| Compound | Symmetry | Theory | Remark | Result |
|---|---|---|---|---|
| SnFe2K2Si5O16 | P1 | r2SCAN+U | - | maximum on-site magnetic moment 3.83 Bohr magnetons; spontaneous magnetization 0.00 T; FM stabilisation energy against the most favourable competing order -4.7 meV per magnetic atom |
| HfCrCuS4 | Imma | r2SCAN meta-GGA | - | maximum on-site magnetic moment 2.76 Bohr magnetons; spontaneous magnetization 0.00 T; FM stabilisation energy against the most favourable competing order -13 meV per magnetic atom |
| Bi2MnHo6 | P-62m | r2SCAN meta-GGA | 4f moments left out | maximum on-site magnetic moment 3.72 Bohr magnetons; spontaneous magnetization 0.05 T; abs(P(E_F)) 2 %; FM stabilisation energy against the most favourable competing order 77 meV per magnetic atom |
| W7MnO24 | P-1 | r2SCAN+U | the magnetic order is undecided | maximum on-site magnetic moment 2.35 Bohr magnetons; spontaneous magnetization 0.00 T; FM stabilisation energy against the most favourable competing order 0.0 meV per magnetic atom |
| Ni2GeAs2TeO12 | P312 | HSE06 hybrid DFT | - | maximum on-site magnetic moment 1.77 Bohr magnetons; spontaneous magnetization 0.00 T; FM stabilisation energy against the most favourable competing order -5 meV per magnetic atom |
| IrCu6O8 | P-1 | r2SCAN meta-GGA | - | maximum on-site magnetic moment 0.59 Bohr magnetons; spontaneous magnetization 0.07 T; abs(P(E_F)) 100 % |
| MnPd15PS15 | P1 | r2SCAN meta-GGA | the magnetic order is undecided | maximum on-site magnetic moment 3.69 Bohr magnetons; spontaneous magnetization 0.00 T; FM stabilisation energy against the most favourable competing order -1 meV per magnetic atom |
| Ni7O8 | Fm-3m | r2SCAN+U | - | maximum on-site magnetic moment 1.66 Bohr magnetons; spontaneous magnetization 0.00 T; FM stabilisation energy against the most favourable competing order -106.6 meV per magnetic atom |
| Al13Ti7 | P4/mmm | r2SCAN meta-GGA | the magnetic order is undecided | maximum on-site magnetic moment 0.48 Bohr magnetons; spontaneous magnetization 0.04 T; abs(P(E_F)) 6 %; FM stabilisation energy against the most favourable competing order 0.0 meV per magnetic atom |
| FeNi11Al4 | I4/mmm | r2SCAN meta-GGA | - | maximum on-site magnetic moment 2.96 Bohr magnetons; spontaneous magnetization 0.38 T; abs(P(E_F)) 58 %; FM stabilisation energy against the most favourable competing order 142 meV per magnetic atom |
| HfSc8B12N2F | R3m | r2SCAN meta-GGA | the magnetic order is undecided | maximum on-site magnetic moment 0.21 Bohr magnetons; spontaneous magnetization 0.04 T; abs(P(E_F)) 8 % |
| Mn4BSb2 | I4/mcm | r2SCAN meta-GGA | - | maximum on-site magnetic moment 3.13 Bohr magnetons; spontaneous magnetization 1.35 T; abs(P(E_F)) 50 %; FM stabilisation energy against the most favourable competing order 19 meV per magnetic atom |